Relaxed structures from a DFT study of these cases:
- a C dangling bond (backed by three Si) with Al in place of the C near the interface of SiO2 on the polar faces of 4H-SiC
- a C dangling bond (backed by three Si) near the interface of SiO2 on the polar faces of 4H-SiC

They can include metastable forms and reference structures, such as a clean host or a free molecule. Learned potentials proposed many of the starting structures, and made any amorphous part.

A periodic cell (AlC90H7O63Si120, charge -2), relaxed in r2SCAN:
281
Lattice="11.0972 0 0 -0.4268 11.089 0 -0.8096 0.6209 25.9901" pbc="T T T"
C 4.101 4.684 0.52
C 5.007 1.605 0.63
C 3.16 7.605 0.644
C 6.164 6.872 0.712
C 8.263 9.02 0.712
C 10.811 0.084 0.76
C 7.962 1.037 0.768
C 9.944 3.068 0.798
C 7.012 3.903 0.806
C 0.941 5.356 0.759
C 9.159 6.069 0.828
C 0.169 8.305 0.818
C 5.304 9.802 0.79
C 2.332 10.516 0.767
Si 3.588 2.871 1.138
Si 2.745 5.834 1.171
Si 1.477 0.757 1.257
Si 0.622 3.543 1.319
Si 5.73 5.143 1.306
Si 4.868 8.079 1.33
Si 1.894 8.818 1.343
Si 7.028 10.324 1.27
Si 4.029 11.042 1.339
Si 6.601 2.174 1.356
Si 8.716 4.316 1.402
Si -0.242 6.603 1.439
Si 7.844 7.327 1.36
Si 9.97 9.509 1.378
Si 9.646 1.364 1.485
C 2.745 5.84 3.137
C 1.466 0.67 3.24
C 3.623 2.898 3.158
C 5.726 5.12 3.214
C 4.871 8.072 3.225
C 1.898 8.802 3.24
C 7.028 10.313 3.201
C 4.032 11.039 3.236
C 9.602 1.391 3.333
C 6.591 2.156 3.252
C 0.608 3.619 3.264
C 8.727 4.362 3.281
C -0.238 6.58 3.3
C 7.868 7.324 3.25
C 9.993 9.523 3.269
Si 3.169 1.188 3.819
Si 5.293 3.387 3.826
Si 2.334 4.11 3.79
Si 4.438 6.339 3.821
Si 1.489 7.07 3.842
Si 6.583 8.575 3.833
Si 6.162 0.435 3.851
Si 0.224 1.9 3.889
Si 8.298 2.634 3.883
Si 10.447 4.84 3.877
Si 7.432 5.596 3.858
Si 9.577 7.812 3.89
Si 3.598 9.314 3.85
Si 0.62 10.048 3.85
Si 8.725 10.758 3.889
C 2.34 4.126 5.733
C 4.449 6.347 5.738
C 6.585 8.569 5.745
C 6.166 0.421 5.759
C 3.182 1.175 5.755
C 0.199 1.9 5.791
C 8.296 2.635 5.778
C 5.314 3.386 5.752
C 10.437 4.856 5.778
C 7.438 5.601 5.76
C 1.487 7.074 5.753
C 9.578 7.812 5.782
C 3.603 9.307 5.762
C 0.617 10.031 5.774
C 8.72 10.759 5.784
Si 1.48 0.672 6.384
Si 9.581 1.401 6.376
Si 6.583 2.144 6.37
Si 3.61 2.894 6.37
Si 0.637 3.631 6.365
Si 8.726 4.365 6.368
Si 5.725 5.112 6.357
Si 2.756 5.841 6.371
Si -0.222 6.58 6.366
Si 7.86 7.332 6.362
Si 4.878 8.071 6.364
Si 1.9 8.802 6.377
Si 10.01 9.537 6.39
Si 7.012 10.284 6.388
Si 4.03 11.032 6.377
C 7.859 7.338 8.249
C 1.478 0.675 8.295
C 9.576 1.397 8.264
C 6.58 2.131 8.268
C 3.611 2.89 8.289
C 0.642 3.633 8.263
C 8.728 4.362 8.261
C 5.724 5.117 8.254
C 2.756 5.846 8.286
C -0.215 6.588 8.257
C 4.884 8.07 8.273
C 1.905 8.802 8.284
C 10.009 9.541 8.29
C 7.012 10.285 8.294
C 4.032 11.026 8.291
Si 10.039 3.112 8.849
Si 6.99 3.863 8.839
Si 9.16 6.119 8.829
Si 7.873 0.924 8.912
Si 4.88 1.657 8.933
Si 1.908 2.406 8.918
Si 4.03 4.612 8.914
Si 1.05 5.35 8.907
Si 6.161 6.837 8.889
Si 3.185 7.571 8.913
Si 0.196 8.307 8.9
Si 8.295 9.052 8.903
Si 5.306 9.79 8.918
Si 2.329 10.529 8.911
Si -0.664 11.272 8.905
C 10.05 3.101 10.721
C 6.983 3.854 10.699
C 9.16 6.125 10.687
C 7.878 0.928 10.835
C 1.906 2.414 10.838
C 4.036 4.614 10.834
C 1.05 5.348 10.829
C 6.164 6.835 10.796
C 3.191 7.573 10.831
C 0.192 8.302 10.801
C 8.295 9.051 10.808
C 5.309 9.79 10.834
C 2.326 10.529 10.811
C -0.668 11.28 10.809
C 4.879 1.656 10.876
Si 8.731 4.359 11.109
Si 1.472 0.68 11.414
Si 5.769 5.098 11.394
Si -0.259 6.567 11.402
Si 7.88 7.305 11.395
Si 1.896 8.805 11.423
Si 10.013 9.549 11.403
Si 7.019 10.285 11.445
Si 9.587 1.431 11.455
Si 6.604 2.169 11.454
Si 3.6 2.906 11.501
Si 0.603 3.627 11.459
Si 2.763 5.849 11.458
Si 4.9 8.066 11.466
Si 4.021 11.004 11.481
C 8.738 4.344 12.837
C 1.477 0.682 13.278
C 5.814 5.085 13.282
C -0.286 6.54 13.313
C 7.9 7.276 13.299
C 1.878 8.802 13.306
C 10.016 9.564 13.28
C 7.021 10.285 13.34
C 9.585 1.458 13.446
C 6.619 2.181 13.396
C 0.565 3.631 13.423
C 2.783 5.865 13.372
C 4.918 8.06 13.417
C 4.02 10.986 13.41
C 3.582 2.925 13.475
Si 7.635 5.443 13.81
Si 8.355 2.884 13.894
Si 10.195 4.798 13.863
Si 4.554 6.304 13.932
Si 1.42 7.079 13.907
Si 9.595 7.821 13.861
Si 0.618 10.05 13.898
Si 8.729 10.783 13.941
Si 6.169 0.432 13.973
Si 3.163 1.151 13.972
Si 0.227 1.879 14.003
Si 5.347 3.417 13.972
Si 6.661 8.532 13.974
Si 3.557 9.222 14.039
Si 2.248 4.2 14.051
C 8.718 4.413 15.163
H 1.261 7.153 15.355
O 9.536 7.954 15.495
O 0.671 10.217 15.549
O 6.058 0.433 15.592
O 2.961 1.028 15.608
O 5.511 3.629 15.608
O 4.794 6.171 15.565
O 6.986 8.571 15.612
O 8.732 10.527 15.578
O 0.437 1.667 15.668
O 1.998 4.486 15.672
O 3.333 8.951 15.662
Si 8.484 9.016 16.145
Si 1.536 0.548 16.238
H 8.697 4.453 16.249
Si 5.191 4.921 16.531
H 10.4 1.767 17.069
Si 2.404 5.139 17.107
O 2.451 6.757 17.104
Si 3.092 8.252 17.12
Si 6.224 0.751 17.152
O 7.448 1.791 17.314
O 3.886 4.578 17.421
O 4.885 1.456 17.748
O 6.282 5.29 17.658
O 8.753 8.968 17.712
O 4.557 8.18 17.788
O 1.231 11.503 17.839
O 10.018 1.537 17.928
O 6.086 10.41 17.874
O 2.111 9.113 18.076
O 1.502 4.589 18.328
Si 8.612 2.154 18.381
O 8.725 3.778 18.508
Si 5.582 9.073 18.65
O 8.948 6.486 18.689
Si 8.395 7.993 18.949
Si 1.49 10.326 18.957
O 6.782 8.072 19.056
Si 4.56 2.215 19.151
O 3.001 2.613 19.271
Si 5.894 5.038 19.257
O 5.504 3.481 19.401
Si 8.715 5.079 19.48
O 0.077 9.99 19.647
Si 1.89 3.715 19.659
H 4.842 5.93 19.73
O 8.178 1.438 19.762
O 4.842 9.559 19.983
O 7.24 5.232 20.133
O 0.535 2.999 20.178
O 2.512 10.679 20.182
O 4.974 1.164 20.292
O 9.054 8.589 20.279
O 9.823 4.876 20.623
Si 4.065 10.771 20.701
Si -0.986 9.68 20.833
O 2.446 4.668 20.867
Si 8.692 1.16 21.273
Si -0.5 3.609 21.289
O 9.293 10.995 21.287
O 9.529 2.486 21.69
O 1.029 6.686 21.751
O -0.222 9.005 22.078
O 7.373 0.893 22.172
Si 1.672 5.257 22.186
O 4.543 10.671 22.236
O 0.433 4.214 22.475
Si 0.177 7.611 22.785
Si 5.654 11.54 23.078
O 9.924 6.791 23.197
O 2.574 5.525 23.486
O 5.3 1.658 23.752
O 1.142 7.867 24.049
O 8.851 4.447 24.096
O 4.117 3.702 24.228
O 2.775 1.448 24.268
O 9.614 1.957 24.261
O 5.09 5.99 24.31
O 3.92 8.171 24.287
O 6.644 8.27 24.265
O 2.32 10.07 24.333
O 8.716 10.325 24.33
O 6.176 10.684 24.323
O -0.014 11.216 24.306
Si 9.541 5.894 24.497
Si 3.685 5.173 24.642
Si 4.14 2.195 24.745
Si 5.312 7.509 24.838
Si 2.42 8.538 24.793
Si 7.313 9.667 24.853
Si 1.486 11.323 24.921
Si 9.623 11.608 24.898
Si 8.766 3.111 25.064
O -0.146 5.848 25.31
O 7.382 2.166 25.356
O 8.435 6.727 25.354
Al 1.021 3.083 25.618
H 6.244 4.511 25.703
H -0.661 8.872 25.713
H 4.455 10.43 25.687

A periodic cell (AlC90H7O63Si120), relaxed in r2SCAN:
281
Lattice="11.0972 0 0 -0.4268 11.089 0 -0.8096 0.6209 25.9901" pbc="T T T"
C 4.147 4.72 0.502
C 3.161 7.661 0.621
C 7.945 1.029 0.734
C 5.016 1.627 0.655
C 1.01 5.202 0.699
C 6.186 6.891 0.693
C 8.273 9.027 0.7
C 10.82 0.08 0.762
C 9.945 3.023 0.769
C 7.039 3.904 0.787
C 9.194 6.055 0.809
C 0.193 8.254 0.802
C 5.289 9.822 0.785
C 2.279 10.648 0.786
Si 3.688 2.928 1.163
Si 2.777 5.851 1.159
Si 0.594 3.371 1.283
Si 5.773 5.165 1.301
Si 4.881 8.092 1.331
Si 7.023 10.32 1.27
Si 1.367 0.773 1.435
Si 6.626 2.185 1.366
Si 8.736 4.312 1.398
Si -0.2 6.528 1.437
Si 7.871 7.326 1.355
Si 1.88 8.849 1.355
Si 9.98 9.472 1.379
Si 4.036 11.069 1.37
Si 9.608 1.339 1.485
C 3.631 2.899 3.141
C 2.758 5.84 3.112
C 6.601 2.153 3.244
C 0.628 3.574 3.208
C 5.741 5.119 3.198
C 7.882 7.316 3.236
C 4.879 8.071 3.214
C 1.905 8.806 3.234
C 7.033 10.308 3.19
C 4.035 11.04 3.242
C 1.459 0.658 3.3
C 9.599 1.377 3.324
C 8.742 4.349 3.265
C -0.216 6.555 3.283
C 10.003 9.509 3.259
Si 3.184 1.187 3.849
Si 5.311 3.39 3.832
Si 2.342 4.111 3.785
Si 4.453 6.338 3.82
Si 1.503 7.064 3.842
Si 6.594 8.567 3.836
Si 6.173 0.43 3.862
Si 0.205 1.89 3.929
Si 8.303 2.626 3.893
Si 10.461 4.82 3.867
Si 7.447 5.591 3.859
Si 9.588 7.792 3.888
Si 3.609 9.308 3.863
Si 0.618 10.018 3.889
Si 8.727 10.742 3.897
C 5.317 3.38 5.74
C 2.343 4.119 5.714
C 7.449 5.592 5.748
C 4.457 6.34 5.726
C 1.498 7.069 5.74
C 6.593 8.561 5.736
C 6.172 0.414 5.754
C 3.186 1.172 5.756
C 0.197 1.894 5.8
C 8.301 2.626 5.772
C 10.452 4.838 5.755
C 9.589 7.799 5.77
C 3.61 9.302 5.758
C 0.622 10.021 5.782
C 8.727 10.748 5.779
Si 1.483 0.665 6.401
Si 9.58 1.39 6.391
Si 6.588 2.136 6.377
Si 3.615 2.892 6.378
Si 0.645 3.623 6.377
Si 8.736 4.356 6.37
Si 5.734 5.107 6.36
Si 2.765 5.836 6.373
Si -0.211 6.569 6.365
Si 7.869 7.323 6.365
Si 4.886 8.063 6.37
Si 1.91 8.792 6.39
Si 10.012 9.524 6.402
Si 7.017 10.274 6.396
Si 4.038 11.025 6.388
C 8.736 4.356 8.249
C 5.73 5.11 8.245
C -0.209 6.577 8.245
C 7.865 7.331 8.241
C 1.482 0.668 8.293
C 9.579 1.388 8.263
C 6.584 2.126 8.261
C 3.615 2.885 8.282
C 0.648 3.626 8.258
C 2.762 5.838 8.276
C 4.889 8.062 8.267
C 1.91 8.793 8.281
C 10.013 9.532 8.287
C 7.016 10.277 8.289
C 4.036 11.019 8.287
Si 6.996 3.857 8.84
Si 9.166 6.112 8.83
Si 7.876 0.916 8.92
Si 4.884 1.651 8.939
Si 1.913 2.399 8.925
Si 10.043 3.105 8.854
Si 4.036 4.607 8.918
Si 1.056 5.343 8.912
Si 6.167 6.83 8.892
Si 3.191 7.562 8.917
Si 0.2 8.297 8.903
Si 8.298 9.044 8.909
Si 5.31 9.782 8.924
Si 2.333 10.521 8.917
Si -0.661 11.264 8.912
C 10.053 3.094 10.716
C 6.987 3.848 10.693
C 9.164 6.118 10.681
C 7.879 0.921 10.832
C 1.909 2.408 10.834
C 4.04 4.608 10.828
C 1.054 5.342 10.824
C 6.168 6.829 10.791
C 3.194 7.566 10.825
C 0.195 8.293 10.796
C 8.297 9.044 10.805
C 5.311 9.783 10.83
C 2.328 10.523 10.807
C -0.666 11.273 10.805
C 4.882 1.65 10.87
Si 8.734 4.354 11.111
Si 1.474 0.674 11.417
Si 5.773 5.091 11.397
Si -0.256 6.56 11.405
Si 7.883 7.298 11.398
Si 1.898 8.797 11.424
Si 10.015 9.541 11.405
Si 7.021 10.278 11.448
Si 9.589 1.425 11.459
Si 6.607 2.163 11.456
Si 3.603 2.9 11.504
Si 0.606 3.62 11.462
Si 2.766 5.842 11.461
Si 4.903 8.059 11.47
Si 4.023 10.997 11.483
C 8.74 4.338 12.836
C 1.477 0.676 13.276
C 5.816 5.079 13.28
C -0.285 6.533 13.309
C 7.901 7.27 13.297
C 1.878 8.795 13.3
C 10.017 9.558 13.276
C 7.021 10.279 13.339
C 9.585 1.452 13.44
C 6.62 2.176 13.391
C 0.566 3.625 13.419
C 2.784 5.858 13.368
C 4.919 8.054 13.417
C 4.02 10.979 13.407
C 3.584 2.919 13.468
Si 7.637 5.437 13.811
Si 8.356 2.878 13.893
Si 10.196 4.792 13.864
Si 4.554 6.297 13.934
Si 1.421 7.072 13.906
Si 9.597 7.815 13.861
Si 0.619 10.044 13.897
Si 8.73 10.779 13.94
Si 6.168 0.428 13.972
Si 3.164 1.146 13.97
Si 0.226 1.873 14.005
Si 5.348 3.41 13.972
Si 2.249 4.193 14.049
Si 6.662 8.526 13.976
Si 3.555 9.216 14.039
C 8.72 4.406 15.162
H 1.26 7.146 15.353
O 9.539 7.95 15.493
O 0.674 10.213 15.546
O 6.049 0.439 15.589
O 2.961 1.03 15.605
O 5.505 3.618 15.607
O 4.789 6.159 15.566
O 6.989 8.567 15.611
O 8.735 10.526 15.574
O 0.429 1.659 15.669
O 1.999 4.475 15.668
O 3.317 8.946 15.658
Si 8.489 9.015 16.142
Si 1.535 0.547 16.232
H 8.7 4.447 16.247
Si 5.184 4.908 16.532
Si 6.222 0.746 17.15
H 10.394 1.729 17.117
Si 2.399 5.13 17.103
O 2.435 6.746 17.105
Si 3.073 8.242 17.114
O 7.443 1.79 17.317
O 3.88 4.569 17.427
O 6.278 5.269 17.662
O 8.759 8.971 17.71
O 4.886 1.44 17.77
O 4.544 8.167 17.767
O 1.231 11.506 17.835
O 6.092 10.4 17.858
O 10.003 1.514 17.977
O 2.089 9.101 18.077
O 1.495 4.574 18.327
Si 8.596 2.158 18.39
O 8.733 3.78 18.512
Si 5.58 9.056 18.614
O 8.956 6.489 18.694
Si 8.39 7.992 18.937
Si 1.472 10.324 18.946
O 6.777 8.056 19.033
Si 4.56 2.206 19.165
O 2.999 2.604 19.296
Si 5.889 5.029 19.259
O 5.499 3.472 19.429
Si 8.71 5.084 19.476
O 0.048 10.034 19.645
Si 1.887 3.708 19.653
H 4.839 5.923 19.734
O 8.128 1.478 19.786
O 4.836 9.541 19.948
O 7.238 5.229 20.136
O 0.537 2.997 20.203
O 2.496 10.655 20.183
O 4.955 1.152 20.32
O 9.034 8.598 20.277
O 9.814 4.883 20.633
Si 4.056 10.74 20.666
Si 10.07 9.714 20.81
O 2.436 4.678 20.865
Si 8.644 1.191 21.285
Si -0.513 3.615 21.285
O 9.22 11.002 21.306
O 9.52 2.493 21.722
O 1.055 6.729 21.763
O -0.245 9.057 22.068
O 7.319 0.97 22.221
Si 1.664 5.28 22.163
O 4.553 10.598 22.206
O 0.424 4.239 22.482
Si 0.19 7.676 22.757
Si 5.6 11.506 23.062
O 9.959 6.83 23.198
O 2.56 5.514 23.497
O 5.06 1.487 23.779
O 1.167 8.009 24.013
O 8.858 4.457 24.089
O 4.158 3.724 24.244
O 6.671 8.282 24.246
O 9.637 1.972 24.288
O 5.102 6.036 24.269
O 3.944 8.236 24.277
O 8.722 10.332 24.324
O 6.175 10.701 24.327
O -0.017 11.28 24.326
O 2.412 10.216 24.364
O 2.485 1.751 24.515
Si 9.564 5.904 24.462
Si 3.72 5.218 24.611
Si 4.1 2.237 24.8
Si 5.33 7.547 24.816
Si 2.453 8.629 24.769
Si 7.312 9.679 24.839
Si 9.594 11.605 24.896
Si 8.736 3.114 25.033
Si 1.456 11.35 24.957
O 7.345 2.174 25.314
Al 1.222 3.226 25.33
O -0.102 5.854 25.268
O 8.468 6.727 25.34
H 6.266 4.513 25.683
H -0.636 8.836 25.696
H 4.456 10.459 25.683

A periodic cell (AlC90H7O63Si120, charge +2), relaxed in r2SCAN:
281
Lattice="11.0972 0 0 -0.4268 11.089 0 -0.8096 0.6209 25.9901" pbc="T T T"
C 4.155 4.751 0.461
C 4.921 1.654 0.618
C 3.193 7.662 0.593
C 8.002 1.044 0.665
C 7.072 3.907 0.725
C 1.031 5.275 0.702
C 6.197 6.899 0.656
C 8.276 9.022 0.665
C 10.773 0.028 0.79
C 10.056 3.053 0.812
C 9.214 6.065 0.795
C 0.196 8.27 0.792
C 5.309 9.85 0.77
C 2.314 10.543 0.786
Si 3.692 3.056 1.129
Si 2.807 5.899 1.157
Si 6.628 2.191 1.285
Si 5.8 5.185 1.27
Si 7.873 7.33 1.33
Si 4.904 8.11 1.317
Si 7.047 10.32 1.256
Si 1.351 0.583 1.394
Si 8.749 4.344 1.401
Si -0.207 6.576 1.438
Si 1.901 8.799 1.361
Si 9.954 9.439 1.394
Si 4.034 11.057 1.373
Si 9.629 1.343 1.509
Si 0.568 3.641 1.474
C 3.591 2.915 3.072
C 2.765 5.857 3.1
C 6.608 2.149 3.172
C 5.747 5.122 3.159
C 7.888 7.319 3.21
C 4.891 8.081 3.193
C 1.91 8.802 3.229
C 7.045 10.316 3.167
C 4.036 11.048 3.227
C 1.456 0.665 3.255
C 9.602 1.385 3.324
C 0.645 3.593 3.278
C 8.746 4.356 3.253
C -0.207 6.561 3.278
C 10.001 9.503 3.259
Si 6.179 0.432 3.845
Si 3.18 1.187 3.828
Si 5.318 3.392 3.79
Si 2.367 4.146 3.821
Si 4.465 6.352 3.813
Si 6.602 8.572 3.829
Si 0.205 1.877 3.94
Si 8.298 2.631 3.886
Si 10.441 4.854 3.906
Si 7.446 5.601 3.854
Si 1.509 7.073 3.859
Si 9.586 7.794 3.898
Si 3.615 9.31 3.863
Si 0.618 10.011 3.889
Si 8.729 10.741 3.904
C 6.175 0.419 5.729
C 3.183 1.18 5.727
C 5.311 3.377 5.695
C 2.351 4.128 5.716
C 7.447 5.595 5.731
C 4.46 6.345 5.708
C 1.499 7.071 5.74
C 6.597 8.566 5.72
C 3.612 9.305 5.745
C 0.2 1.895 5.792
C 8.296 2.63 5.754
C 10.449 4.844 5.764
C 9.59 7.8 5.766
C 0.624 10.026 5.768
C 8.728 10.752 5.771
Si 5.731 5.109 6.35
Si 1.485 0.667 6.405
Si 9.576 1.393 6.394
Si 6.584 2.137 6.369
Si 3.617 2.892 6.377
Si 0.647 3.626 6.387
Si 8.727 4.358 6.376
Si 2.771 5.846 6.385
Si -0.21 6.578 6.382
Si 7.867 7.326 6.368
Si 4.891 8.068 6.37
Si 1.914 8.798 6.395
Si 10.013 9.528 6.407
Si 7.017 10.277 6.396
Si 4.039 11.03 6.381
C 6.579 2.129 8.245
C 8.732 4.357 8.241
C 5.727 5.108 8.227
C -0.21 6.58 8.245
C 7.862 7.332 8.233
C 1.482 0.67 8.284
C 9.576 1.392 8.254
C 3.616 2.886 8.269
C 0.648 3.628 8.253
C 2.762 5.841 8.272
C 4.888 8.063 8.256
C 1.909 8.796 8.274
C 10.011 9.534 8.279
C 7.013 10.28 8.278
C 4.035 11.023 8.272
Si 6.992 3.858 8.838
Si 9.162 6.114 8.833
Si 7.872 0.918 8.919
Si 4.883 1.652 8.939
Si 1.913 2.401 8.927
Si 10.04 3.107 8.856
Si 4.035 4.607 8.919
Si 1.056 5.346 8.918
Si 6.164 6.829 8.891
Si 3.191 7.565 8.921
Si 0.199 8.301 8.909
Si 8.295 9.046 8.91
Si 5.308 9.784 8.924
Si 2.334 10.523 8.919
Si -0.664 11.266 8.913
C 10.049 3.095 10.711
C 6.982 3.848 10.685
C 9.16 6.119 10.676
C 7.874 0.922 10.823
C 1.907 2.409 10.826
C 4.037 4.608 10.821
C 1.05 5.342 10.82
C 6.163 6.827 10.784
C 3.191 7.566 10.821
C 0.191 8.295 10.792
C 8.292 9.045 10.798
C 5.307 9.782 10.824
C 2.326 10.524 10.802
C -0.67 11.274 10.798
C 4.878 1.649 10.863
Si 8.729 4.354 11.112
Si 1.47 0.675 11.417
Si 5.768 5.091 11.399
Si -0.26 6.56 11.407
Si 7.878 7.298 11.399
Si 1.895 8.798 11.427
Si 10.01 9.542 11.406
Si 9.583 1.425 11.461
Si 6.603 2.163 11.457
Si 3.599 2.9 11.505
Si 0.602 3.62 11.464
Si 2.762 5.841 11.463
Si 4.899 8.058 11.473
Si 7.017 10.279 11.45
Si 4.02 10.997 11.488
C 8.733 4.337 12.834
C 1.472 0.676 13.271
C 5.81 5.078 13.28
C -0.29 6.532 13.306
C 7.895 7.269 13.293
C 1.873 8.794 13.297
C 10.011 9.557 13.273
C 7.015 10.278 13.338
C 9.578 1.45 13.435
C 6.614 2.175 13.387
C 0.559 3.623 13.413
C 2.777 5.855 13.367
C 4.913 8.05 13.416
C 4.016 10.978 13.411
C 3.577 2.918 13.463
Si 7.631 5.436 13.812
Si 8.35 2.877 13.892
Si 10.19 4.79 13.863
Si 4.546 6.293 13.938
Si 1.415 7.07 13.906
Si 9.591 7.813 13.86
Si 0.613 10.043 13.894
Si 8.725 10.775 13.944
Si 6.165 0.428 13.978
Si 3.158 1.146 13.969
Si 0.218 1.871 14.001
Si 5.341 3.408 13.972
Si 6.657 8.524 13.977
Si 3.548 9.211 14.044
Si 2.239 4.19 14.051
C 8.714 4.404 15.159
H 1.255 7.144 15.353
O 9.534 7.945 15.492
O 0.669 10.211 15.54
O 6.063 0.453 15.597
O 2.951 1.034 15.601
O 5.494 3.611 15.606
O 4.768 6.148 15.57
O 6.982 8.563 15.611
O 8.731 10.519 15.578
O 0.412 1.655 15.664
O 1.977 4.467 15.669
O 3.305 8.926 15.659
Si 8.483 9.006 16.145
Si 1.524 0.548 16.223
H 8.696 4.446 16.245
Si 5.16 4.896 16.536
H 10.365 1.689 17.127
Si 2.372 5.109 17.112
O 2.41 6.726 17.12
Si 3.048 8.224 17.115
Si 6.203 0.745 17.164
O 7.418 1.787 17.381
O 3.853 4.546 17.429
O 6.251 5.255 17.671
O 8.751 8.947 17.716
O 4.856 1.438 17.768
O 4.514 8.157 17.782
O 1.214 11.508 17.826
O 6.062 10.395 17.873
O 9.99 1.514 18.003
O 2.055 9.088 18.068
O 1.466 4.544 18.341
Si 8.595 2.183 18.411
O 8.742 3.803 18.511
Si 5.559 9.042 18.619
O 8.962 6.483 18.769
Si 1.446 10.319 18.925
O 6.76 8.044 19.038
Si 8.373 7.985 18.951
Si 4.524 2.2 19.162
O 2.955 2.568 19.322
Si 5.851 5.025 19.263
O 5.443 3.473 19.45
Si 8.679 5.07 19.516
O 0.017 10.052 19.635
Si 1.844 3.675 19.664
H 4.809 5.931 19.738
O 8.162 1.584 19.861
O 4.829 9.524 19.968
O 7.198 5.208 20.151
O 2.468 10.642 20.17
O 4.938 1.141 20.314
O 0.494 2.983 20.266
O 9.006 8.608 20.295
Si 4.026 10.73 20.642
O 9.73 4.813 20.728
Si 10.047 9.727 20.794
O 2.405 4.643 20.884
Si 8.631 1.197 21.338
O 9.187 10.997 21.33
Si -0.544 3.581 21.367
O 1.053 6.732 21.736
O 9.546 2.433 21.93
O -0.241 9.084 22.058
Si 1.644 5.28 22.157
O 4.487 10.61 22.204
O 7.279 0.979 22.256
O 0.414 4.24 22.556
Si 0.224 7.709 22.719
Si 5.535 11.509 23.045
O 10.018 6.852 23.218
O 2.529 5.565 23.5
O 4.984 1.476 23.817
O 1.186 8.025 24.001
O 8.928 4.456 24.078
O 4.063 3.733 24.198
O 5.125 6.029 24.245
O 3.976 8.23 24.242
O 6.719 8.297 24.229
O 2.472 10.226 24.332
O 8.631 10.553 24.28
O 6.088 10.692 24.323
Si 9.642 5.903 24.443
O -0.023 11.116 24.373
O 2.31 1.777 24.569
O -0.81 2.234 24.617
Si 3.714 5.253 24.557
Si 2.491 8.627 24.734
Si 3.996 2.261 24.766
Si 5.367 7.553 24.773
Si 7.288 9.739 24.805
Si 1.457 11.266 24.967
Si 9.652 11.623 24.953
Si 8.941 3.179 25.074
O 7.677 2.078 25.233
O -0.042 5.608 25.277
O 8.58 6.74 25.338
Al 0.991 2.823 25.552
H 6.318 4.551 25.62
H -0.635 8.841 25.686
H 4.47 10.487 25.669
